Crystal; Symmetry; System; Theory; Remark; Result
hydroxylated (101) surface of α-cristobalite SiO₂, 4.9 OH nm⁻², all single silanols; -; "reaction O-ZnMe* + H → O-Zn* + CH4 (ligand's removal by a hydrogen atom; following O-H* + ZnMe2 → O-ZnMe* + CH4; the grafted Zn is bonded to one O of the surface), 1.63 nm² surface cell"; ωB97M-V//r2SCAN+rVV10 with a CCSD(T) cluster correction; not checked against measurements; "adsorption energy before reaction (negative if bound) 0.00 eV; reaction energy with both reactants and products at infinite separation -1.36 eV; reaction energy ΔE, separated reactants → adsorbed products (before desorption) -1.53 eV; E_des (product) 0.18 eV"
O vacancy near the amorphous Al₂O₃/β-Ga₂O₃(-201) interface; -; d = 1.4 Å from interface 1 into a-Al₂O₃, local coordination 3 × Al; DFT-HSE06; "one site in one model; a metastable level; a lower structure may be missing; this method missed its lab check"; "defect transition energy (+2/+1) measured upward from the top of the β-Ga₂O₃ valence band 4.17 eV; transition level below conduction band of β-Ga2O3 (+2/+1) 0.03 eV; E(+2/+1) − EV, with EV of amorphous Al₂O₃ 3.49 eV; (+2/+1) charge transition level below the CBM of amorphous Al₂O₃ 1.95 eV"
Ru (ruthenium metal); P6₃/mmc; Mn impurity on the (0001) surface, substitutional Mn on a mid-terrace top-layer Ru site, one every 8.1 Å along the step direction, B-type step (close-packed, triangular microfacet), unreconstructed stepped (01-19) surface with alternating A/B steps and terraces averaging 10.5 Å wide; RPBE on rescaled PBEsol geometries; -; magnetic moment on the Mn atom 3.4 μB
AlN (aluminum nitride); -; N–N defect pair (Nᵢ–Nᵢ), charge +1, spin 1/2, about C1 symmetry, nucleus: Al with 4 N at 1.87 to 1.88 Å, 2.66 Å from the atom with the most spin; PBEsol on HSE06 geometries; -; "quadrupole coupling constant CQ(²⁷Al) 4.95 MHz; integrated spin magnetization in the atom's Voronoi volume 0.008 electrons"
bare Ir(111); -; "band of the skeletal bend at B bonded to two F and Ir (mixed with the Ir-F stretch of F bonded to Ir; the lower in wavenumber of 2 such; one mode per cell) at the reacting site before the step F* + BF2* → BF3 (earlier: BF3 dissociates at its bond to F), 1.0 nm² cell"; r2SCAN+rVV10; -; assigned motion's contribution to the vibrational band 64 %
AuAl₂ (purple gold); Fm-3m; Pt dissolved, chemical potentials bounded by the elemental phases or spontaneous vacancy formation, competing compounds not considered; DFT-r2SCAN; "this method missed its lab check; this route is in doubt"; "Q (V_Al mechanism, equilibrium, Au-rich, from the most stable site) 3.29 eV; equilibrium activation energy Q for diffusion via Al vacancies in the Al-rich limit, measured from its lowest-energy site 6.19 eV"
reaction Ni(CH2CHCH2)(Cp)* → Ni(CH2CHCH)(Cp)* + H* on Al/Ni-terminated NiAl(110) precovered with 10.7 H per nm²; -; surface cell area 0.94 nm²; RPBE//rev-vdW-DF2; "the barrier may be too high, as the path starts above the reactants' lowest state; the reactant is unbound in this method, so this means little"; reaction barrier measured from the adsorbed reactant 1.92 eV
m-zirconium dioxide; -; Se incorporated on the O sublattice (SeO), on O bonded to 4 Zr at 2.21 Å on average, magnetization 1 μB per cell at charge +5 and 0 μB per cell at charge +4; HISS + one-dimensional multiphonon theory with HSE06 coupling; "it has rearranged away from the named sites; one charge is never the lowest (negative U); an unsure charge correction; the host also self-traps holes; the repulsion is overstated; such values missed their lab check badly, and real capture can be far faster"; hole-capture cross section of the +4 charge state at room temperature, direct multiphonon process 3e-23 cm²
rearranged form of amorphous InGaZnO4 with OH, after adsorbing 6.9 HCl per nm²; -; reaction HCl(g) → HCl(surface, split or whole), 1.16 nm² cell; rev-vdW-DF2//r2SCAN+rVV10; "not checked against measurements; a rebuilt layer, which a real surface needn't reach; one patch of a glass that a learned potential made"; "mean ΔE_rxn from zero up to this coverage -1.33 eV; mean differential reaction energy over the coverage step from 5.2 per nm² to this coverage -1.03 eV"
monoclinic hafnia; P2₁/c; Sc–Cu defect pair (Sc_Hf–Cuᵢ), charge -1, spin 1/2, about C1 symmetry, nucleus: Hf with 7 O at 2.03 to 2.28 Å, 4.35 Å from the atom with the most spin; DD-PBE0 on HSE06 geometries; this charge is never the stable one; integrated spin magnetization in the atom's Voronoi volume 0.018 electrons
zinc blende Al₀.₇₅Sc₀.₂₅N co-doped with 8.33% Zn and 8.33% Zr on the cation sites; -; fully relaxed, single Al₂₈Sc₁₂Zr₄Zn₄N₄₈ SQS; DFT-PBEsol; not checked against measurements; ΔE vs. wurtzite (B4) 96.0 meV per formula unit
amorphous In-Zn oxide (In:Zn = 1:1); -; "O atom (bonded to 1 In and 3 Zn; 3.32 Å from the defect) at an O vacancy (charge +2; the missing O was bonded to 2 In and 2 Zn; nearest metals In at 2.1 Å, In at 2.2 Å, Zn at 2.4 Å, Zn at 2.7 Å and Zn at 3.3 Å)"; DFT-r2SCAN; "such values missed their lab check; a learned potential made the glass"; "nuclear quadrupole coupling constant C_Q of ¹⁷O 2.98 MHz; η (EFG) 0.56"
Au at the Σ13 (431) symmetric tilt grain boundary about [-111] in bcc Mo; -; Mo substitutional site, 1.7 Å off the boundary plane, 1 solute/1.01 nm²; DFT-r2SCAN; this method missed its lab check; segregation energy relative to a substitutional site in bulk Mo (negative = favorable segregation) -0.56 eV
amorphous In-Ga oxide (In:Ga = 1:1); -; random atom, defect-free; LAK ΔSCF on r2SCAN geometries; "not checked against measurements; a learned potential made the glass"; "O 1s core-level shift (CLS) averaged over 64 sites and referenced to the mean O binding energy in the defect-free film 0.04 eV; shift in O 1s core-electron binding energy (ΔCEBE) from the O average of the film without defects, minimum of 64 sites -1.26 eV; XPS binding-energy shift of O 1s from the oxygen average in the defect-free film (highest value among 64 sites) 1.07 eV; O 1s ΔBE spread (1σ over 64 sites) 0.45 eV; ΔEB(O 1s) averaged over the 15 sites with a first coordination shell of 2 In and 1 Ga, measured from the mean O value in the film without defects -0.18 eV; ΔEB(O 1s) averaged over the 12 sites with a first coordination shell of 2 In and 2 Ga, measured from the mean O value in the film without defects 0.34 eV"
In monovacancy near the interface of Al₂O₃-capped, As-terminated In₀.₅Ga₀.₅As(001); -; distance 2.3 Å into In₀.₅Ga₀.₅As from interface 2, As-terminated (001) lower face of In₀.₅Ga₀.₅As meeting Al₂O₃, site coordinated by 4 As; TASK; "one site in one model; shallow levels aren't counted; the defect moves or rebonds away from this site; includes a wider rearrangement of the stack"; "stable charge state q at EF = EV (In₀.₅Ga₀.₅As) 1 e; thermodynamically stable charge state at EF = E_CBM in In₀.₅Ga₀.₅As -2 e"
the reaction SiH2Cl2* → SiHCl2* + H* on Si-terminated NiSi2(111) precovered with 1.7 PF3 per nm²; -; 1.15 nm² cell; rev-vdW-DF2; -; "silicon-hydrogen distance in the activated complex (bond being broken) 1.61 Å; absolute value of the transition-state imaginary frequency, frozen slab 250 cm-1; q_Bader(ads) at the TS -0.31 e; zero-point vibrational energy correction to the forward reaction barrier -0.09 eV"
product complex for the gas-phase ligand-exchange reaction CoCl₂ + Al(C₂H₅)₃ → Co(C₂H₅)Cl + Al(C₂H₅)₂Cl; -; spin-3/2 state; ωB97X-D3(BJ); -; "interatomic distance R(Co-Cl) for the bond cleaved during the reaction 2.33 Å; Co-Cl Mayer bond order (bond broken by the reaction) 0.54; interatomic distance R(Al-C) for the bond cleaved during the reaction 4.88 Å; Al-C Mayer bond order (bond broken by the reaction) 0.00; cobalt–carbon distance for the bond that the reaction forms 1.96 Å; Mayer bond order for the cobalt–carbon bond established in the course of the reaction 1.06"
amorphous Ga-Zn-O with Ga:Zn = 5:1; -; Ga atom (bonded to 5 O at 1.88 to 2.06 Å), quenched sample no. 3, free of defects; r2SCAN with semicore states; "such values missed their lab check; a learned potential made the glass"; NQCC C_Q for Ga-71 21.9 MHz
rhombohedral LAO; R-3c; N–H defect pair (N_O–Hᵢ), ground-state configuration in each charge state; DFT-HSE06; "rough, as the host's stress is far from linear; the pair may not be bound; not checked against measurements"; "d(ET − EV)/dp, 0/-2 level 14 meV/GPa; d(EC − ET)/dp, 0/-2 level -23 meV/GPa"
bare Si0.5Ge0.5(100), with buckled dimers (p(2×2)); -; C atom (bonded to 2 H and C, and to Ge of the surface) of intact adsorbed C2H4, coverage 0.82 per nm²; PBEsol ΔSCF on r2SCAN+rVV10 geometries; "not checked against measurements; one random arrangement of the alloy"; C 1s core-electron binding energy shift (ΔCEBE) relative to C bound to 2 H and C in an isolated C₂H₄ molecule -2.09 eV
one W adatom at the A step of Os(0001), the step with a square microfacet; -; -; transition-state theory on RPBE with r2SCAN+rVV10's prefactor; "the same calculation in r2SCAN+rVV10 missed its lab check on barriers; the prefactor is assumed, and may be tenfold off"; "single-path rate of adatom descent at the step via atomic exchange at 25 °C 5.8e-05 s⁻¹; single-path rate of adatom descent at the step via atomic exchange at 100 °C 0.13 s⁻¹; single-path rate of adatom descent at the step via atomic exchange at 250 °C 840 s⁻¹; single-path rate of adatom descent at the step via atomic exchange at 400 °C 110000 s⁻¹"
Ta-doped 2H-MoTe₂ (P63/mmc) with 4.17% of Mo sites substituted (5.4×10²⁰ cm⁻³); -; layered bulk, neutral dopants in a periodic supercell, undoped r2SCAN+rVV10 lattice parameters, without SOC; TASK on r2SCAN+rVV10 geometries; "not checked against measurements; the mass is rough, as the band is strongly mixed"; band velocity renormalization v/v_undoped at the Fermi surface (corrected for Brillouin-zone folding) 0.87
amorphous mixed oxide of indium, gallium and zinc in the atomic proportions 3:2:1; -; "In atom (bonded to 5 O; 4.00 Å from the defect) at interstitial H (charge -1; as H on metal; nearest metals Zn at 1.6 Å, In at 1.9 Å, In at 2.8 Å, Ga at 3.1 Å and In at 3.4 Å)"; DFT-r2SCAN; "not checked against measurements; a learned potential made the glass; usually not the lowest form at this charge; includes a lasting rearrangement of the glass; without the cell's charged background, about 0.2 eV higher per unit of positive charge; with the core hole its sign may differ"; "initial-state In 1s core-level shift (CLS) from the mean In binding energy in the defect-free film -0.34 eV; In 1s binding energy shift in the initial-state approximation, relative to the same atom without the defect -0.04 eV"
gas-phase dissociative ionization e⁻ + La(SMe)3 → La(SMe)2 + SMe⁺ (rearranged) + 2 e⁻; -; -; PBE0-D3(BJ)//ωB97X-D3(BJ); not checked against measurements; thermochemical threshold at 0 K 11.80 eV